crystal; space group; case; method; remark; defect formation energy [eV]
CaY₂ZrAs₄; P2/m; neutral Ca-on-Zr antisite defect (Ca_Zr), 32-atom supercell, elemental reference states; r2SCAN; -; 0.87
Sr₃HfNb₂O₉; P4/mmm; neutral O-site vacancy (V_O) (site 2 of 4), 30-atom supercell, elemental reference states; HSE06; doubtful: it includes the strain energy of another functional's geometry; 6.41
TaNi₄Cu; F-43m; neutral Cu-site vacancy (V_Cu), 24-atom supercell, elemental reference states; PET-MAD-S 1.6 (machine-learned potential); -; 1.88
TaWMoP₃; R3; neutral W-site vacancy (V_W), 24-atom supercell, elemental reference states; PET-MAD-S 1.6 (machine-learned potential); -; 0.94
Sn₅Ge₃Si₄; P3m1; neutral Si-site vacancy (V_Si) (site 1 of 4), 36-atom supercell, elemental reference states; PBEsol; doubtful: a label or description may not fit the structure that was computed; -0.17
Ba₂PdZn₃Ga₄; P-4m2; neutral Zn-site vacancy (V_Zn) (4-fold site), 30-atom supercell, elemental reference states; PBEsol; -; 0.89
In7AlAs8; I-4m2; neutral As-on-In antisite (site 3 of 3), 32-atom cell, from the pure elements; PBEsol+D3; doubtful: it includes the strain energy of another functional's geometry; 1.57
Pb8Sn2S5Se5; P-1; neutral Sn-on-Pb antisite (site 4 of 4), 40-atom cell, from the pure elements; HSE06; doubtful: it includes the strain energy of another functional's geometry; 0.47
InGa₅Al₂N₈; P-4m2; neutral interstitial Al (Alᵢ), 32-atom supercell, elemental reference states; LDA; doubtful: it includes the strain energy of another functional's geometry; 5.31
W₂Mo₂S₅Te₃; P3m1; neutral Te-site vacancy (V_Te) (site 3 of 3), 48-atom supercell, elemental reference states; rVV10; -; 1.68
RuCu₃S₄; I-42m; neutral S-on-Ru antisite defect (S_Ru), 32-atom supercell, elemental reference states; PET-OMAD-S (machine-learned potential); doubtful: the cell isn't fully relaxed; 1.50
In₃Ga₃As₂Sb₄; P3m1; neutral interstitial In (Inᵢ), 36-atom supercell, elemental reference states; HSE06; doubtful: it includes the strain energy of another functional's geometry; 1.96